Calculated properties

SrPbZrTiO6 (space group Pm) was studied in r²SCAN (remark: doubtful), where its harmonic average of the effective mass of holes over crystal directions equals 1.721 mₑ.

Within PBE+D3(BJ), Al2TeSe (space group R3m) is found to have a harmonic average of the effective mass of holes over crystal directions of 0.325 mₑ.

Within PBE+D3(BJ), BiBr3 (space group P-31m) is found to have a harmonic average of the effective mass of holes over crystal directions of 1.263 mₑ.

Within LDA, a 2D slab of PbSn3O4 (space group Amm2) (1-layer-thick film) is found to have a harmonic average of the effective mass of holes over crystal directions of 3.663 mₑ.

YAlIn2N4 (space group Cmmm) was studied in GGA-PBE (remark: doubtful), where its harmonic average of the effective mass of holes over crystal directions equals 0.465 mₑ.

In4Ga4As3P5 (space group Amm2) was studied in LDA, where its harmonic average of the effective mass of holes over crystal directions equals 0.084 mₑ.

Within GGA-PBEsol, Zn2HfSnO6 (space group R3) (remark: doubtful) is found to have a harmonic average of the effective mass of holes over crystal directions of 3.703 mₑ.

KNaTaNbO6 (space group F-43m) was studied in GGA-PBEsol (remark: doubtful), where its harmonic average of the effective mass of holes over crystal directions equals 1.468 mₑ.

Within PW91, InB2AlP4 (space group Amm2) is found to have a harmonic average of the effective mass of holes over crystal directions of 0.291 mₑ.

Within r2SCAN+D3(BJ), a sheet of ZrNCl (space group R-3m) (2 layers) is found to have a harmonic average of the effective mass of holes over crystal directions of 1.396 mₑ.

Within r²SCAN, CdZn3S2Se2 (space group P3m1) is found to have a harmonic average of the effective mass of holes over crystal directions of 0.424 mₑ.

Within rev-vdW-DF2, a sheet of WMoO6 (space group Pm) (2 layers) is found to have a harmonic average of the effective mass of holes over crystal directions of 1.209 mₑ.

ScGeBiTe4 (space group R3m) was studied in LDA, where its harmonic average of the effective mass of holes over crystal directions equals 0.168 mₑ.

Al4As3P (space group P-43m) was studied in GGA-PBE, where its harmonic average of the effective mass of holes over crystal directions equals 0.254 mₑ, its Hill shear modulus equals 41.58 GPa, its Hill-averaged Young's modulus equals 104.4 GPa, its highest Γ-point phonon frequency of the simulation cell equals 384.8 cm-1, its alloy formation enthalpy from the F-43m parent compounds AlAs and AlP equals 5.914 meV per atom and its Poisson's ratio (Voigt–Reuss–Hill average) equals 0.255.

Within GGA-PBE, Y2ScAl2In3N8 (space group Cmm2) (remark: doubtful: the gap is so narrow that the bands may be inverted) is found to have a harmonic average of the effective mass of holes over crystal directions of 0.227 mₑ.

Within LDA, MnBi2S4 (space group R-3m) is found to have a harmonic average of the effective mass of holes over crystal directions of 0.443 mₑ and a maximum site-projected spin moment of 4.656 Bohr magnetons.